{"formula": "ordered Ba0.5Ca0.5RuGe", "sg": "P4mm, tetragonal", "xc": "r2SCAN", "Ba 5p orbital occupancy per atom": 5.9, "centre of gravity of the occupied Ba 5p states with respect to the Fermi energy [eV]": -13.71, "Ru 4d orbital occupancy per atom": 7.7, "centre of gravity of the occupied Ru 4d states with respect to the Fermi energy [eV]": -2.03, "Ge 4s orbital occupancy per atom": 1.5, "centre of gravity of the occupied Ge 4s states with respect to the Fermi energy [eV]": -8.79}
{"formula": "RbLa(NH2)4", "sg": "C2/c, monoclinic", "xc": "r2SCAN", "N 2p orbital occupancy per atom": 4.3, "normalized first moment of the occupied N 2p projected density of states about the VBM [eV]": -2.66, "H 1s orbital occupancy per atom": 0.4, "normalized first moment of the occupied H 1s projected density of states about the VBM [eV]": -5.64}
{"formula": "C13H14CoN2O8S2", "sg": "P-1, triclinic", "xc": "r2SCAN+rVV10", "N 2p orbital occupancy per atom": 3.5, "normalized first moment of the occupied N 2p projected density of states about the VBM [eV]": -5.21, "H 1s orbital occupancy per atom": 0.6, "normalized first moment of the occupied H 1s projected density of states about the VBM [eV]": -6.98, "Co 3d orbital occupancy per atom": 7.2, "normalized first moment of the occupied Co 3d projected density of states about the VBM [eV]": -1.78}
{"formula": "K3SnAs3", "sg": "Cm, monoclinic", "xc": "r2SCAN+rVV10", "K 3p orbital occupancy per atom": 6.0, "centre of gravity of the occupied K 3p states with respect to the Fermi energy [eV]": -15.12, "Sn 5s orbital occupancy per atom": 1.6, "centre of gravity of the occupied Sn 5s states with respect to the Fermi energy [eV]": -6.82, "Sn 5p orbital occupancy per atom": 2.5, "As 4s orbital occupancy per atom": 1.7}
{"formula": "SOF2", "sg": "P21/c", "xc": "r2SCAN+rVV10", "S 3p orbital occupancy per atom": 2.0, "normalized first moment of the occupied S 3p projected density of states about the VBM [eV]": -5.00, "O 2p orbital occupancy per atom": 4.7, "normalized first moment of the occupied O 2p projected density of states about the VBM [eV]": -2.57, "F 2p orbital occupancy per atom": 5.4, "normalized first moment of the occupied F 2p projected density of states about the VBM [eV]": -4.31}
{"formula": "C11H9Cl2N3O4", "sg": "P-1, triclinic", "xc": "r2SCAN+rVV10", "N 2p orbital occupancy per atom": 3.5, "normalized first moment of the occupied N 2p projected density of states about the VBM [eV]": -5.73, "Cl 3p orbital occupancy per atom": 5.1, "normalized first moment of the occupied Cl 3p projected density of states about the VBM [eV]": -3.65}
{"formula": "PaPuO6", "sg": "I4/m, tetragonal", "xc": "r2SCAN", "Pu 5f orbital occupancy per atom": 4.7, "normalized first moment of the occupied Pu 5f projected density of states about the VBM [eV]": -2.04, "O 2p orbital occupancy per atom": 4.4, "normalized first moment of the occupied O 2p projected density of states about the VBM [eV]": -2.38}
{"formula": "K2ZrI2Br4", "sg": "C2/m, monoclinic", "xc": "r2SCAN+rVV10", "K 3p orbital occupancy per atom": 6.0, "normalized first moment of the occupied K 3p projected density of states about the VBM [eV]": -12.52, "Zr 4d orbital occupancy per atom": 2.5, "I 5p orbital occupancy per atom": 5.4, "normalized first moment of the occupied I 5p projected density of states about the VBM [eV]": -0.94, "Br 4p orbital occupancy per atom": 5.5}
{"formula": "Li2RuCdH6", "sg": "Cm, monoclinic", "xc": "r2SCAN", "Ru 4d orbital occupancy per atom": 7.8, "normalized first moment of the occupied Ru 4d projected density of states about the VBM [eV]": -1.43, "Cd 4d orbital occupancy per atom": 10, "normalized first moment of the occupied Cd 4d projected density of states about the VBM [eV]": -7.79, "H 1s orbital occupancy per atom": 1.3, "normalized first moment of the occupied H 1s projected density of states about the VBM [eV]": -3.17}
{"formula": "Ta2Rh5Al", "sg": "Pbam, orthorhombic", "xc": "r2SCAN", "Ta 5d orbital occupancy per atom": 3.7, "centre of gravity of the occupied Ta 5d states with respect to the Fermi energy [eV]": -3.97, "Rh 4d orbital occupancy per atom": 8.3, "centre of gravity of the occupied Rh 4d states with respect to the Fermi energy [eV]": -3.43, "Al 3p orbital occupancy per atom": 2.3, "centre of gravity of the occupied Al 3p states with respect to the Fermi energy [eV]": -4.09}
{"formula": "Mg2SnGeN4", "sg": "Pmn21", "xc": "r2SCAN", "Sn 5s orbital occupancy per atom": 1.0, "normalized first moment of the occupied Sn 5s projected density of states about the VBM [eV]": -7.98, "Sn 5p orbital occupancy per atom": 1.2, "normalized first moment of the occupied Sn 5p projected density of states about the VBM [eV]": -3.20, "Ge 4s orbital occupancy per atom": 1.0, "normalized first moment of the occupied Ge 4s projected density of states about the VBM [eV]": -10.14}
{"formula": "GdCrOSe2", "sg": "C2/m, monoclinic", "xc": "r2SCAN", "Gd 5d orbital occupancy per atom": 1.3, "centre of gravity of the occupied Gd 5d states with respect to the Fermi energy [eV]": -4.36, "Gd 4f orbital occupancy per atom": 7.1, "centre of gravity of the occupied Gd 4f states with respect to the Fermi energy [eV]": -5.50, "Cr 3d orbital occupancy per atom": 4.5, "centre of gravity of the occupied Cr 3d states with respect to the Fermi energy [eV]": -2.91}